{"compound": "orthorhombic MgSrSi", "space_group": "#62", "method": "PET-OMAD-S (machine-learned potential)", "shear modulus (VRH average) [GPa]": 33.11, "VRH-averaged elastic modulus E [GPa]": 79.07, "Poisson's ratio (Voigt–Reuss–Hill average)": 0.194, "polycrystalline longitudinal sound velocity [km s⁻¹]": 5.267, "S-wave velocity of the polycrystalline material [km s⁻¹]": 3.246, "θ_D from elastic constants [K]": 366.3}
{"compound": "hexagonal VYN₂", "space_group": "#194", "method": "GGA-PBEsol", "shear modulus (VRH average) [GPa]": 152.7, "VRH-averaged elastic modulus E [GPa]": 377.0, "c11 [GPa]": 406.3, "c12 [GPa]": 134.9, "c13 [GPa]": 128.6, "c33 [GPa]": 545.9}
{"compound": "LiTaN2", "space_group": "I-42d", "method": "PET-MAD-S 1.6+D3(BJ) (machine-learned potential)", "shear modulus (VRH average) [GPa]": 43.70, "VRH-averaged elastic modulus E [GPa]": 112.2, "c11 [GPa]": 111.0, "c12 [GPa]": 59.18, "c13 [GPa]": 74.48, "c33 [GPa]": 162.7}
{"compound": "orthorhombic Ti₄CN₃", "space_group": "#47", "method": "PET-OMAD-S (machine-learned potential)", "shear modulus (VRH average) [GPa]": 181.6, "VRH-averaged elastic modulus E [GPa]": 447.5, "Poisson's ratio (Voigt–Reuss–Hill average)": 0.232, "polycrystalline longitudinal sound velocity [km s⁻¹]": 9.806, "S-wave velocity of the polycrystalline material [km s⁻¹]": 5.793, "θ_D from elastic constants [K]": 904.8}
{"compound": "GaAlNP", "space_group": "Cc", "method": "GGA-PBEsol", "shear modulus (VRH average) [GPa]": 69.59, "VRH-averaged elastic modulus E [GPa]": 176.5, "Poisson's ratio (Voigt–Reuss–Hill average)": 0.268, "estimated Vickers hardness (empirical correlation) [GPa]": 10.51, "polycrystalline longitudinal sound velocity [km s⁻¹]": 7.465}
{"compound": "rhombohedral Sr₂BaSi₆", "space_group": "#148", "method": "PET-OMAD-S (machine-learned potential)", "shear modulus (VRH average) [GPa]": 32.37, "VRH-averaged elastic modulus E [GPa]": 80.94, "highest phonon frequency at q = 0 for the cell used in the calculation [cm-1]": 417.9, "ΔE_mix vs. P3̄m1 BaSi₂ and P3̄m1 SrSi₂ [meV/atom]": 3.512, "Poisson's ratio (Voigt–Reuss–Hill average)": 0.250, "polycrystalline longitudinal sound velocity [km s⁻¹]": 5.054}
{"compound": "rhombohedral CuBa₂O₂F", "space_group": "#166", "method": "GGA-PBEsol", "shear modulus (VRH average) [GPa]": 13.43, "VRH-averaged elastic modulus E [GPa]": 36.97, "c11 [GPa]": 81.61, "c12 [GPa]": 53.88, "c13 [GPa]": 38.52}
{"compound": "tetragonal Pd₈Mo", "space_group": "#139", "method": "PET-OMat-S (machine-learned potential)", "shear modulus (VRH average) [GPa]": 72.04, "VRH-averaged elastic modulus E [GPa]": 190.8, "c11 [GPa]": 290.5, "c12 [GPa]": 98.07, "c13 [GPa]": 152.8, "c33 [GPa]": 240.3}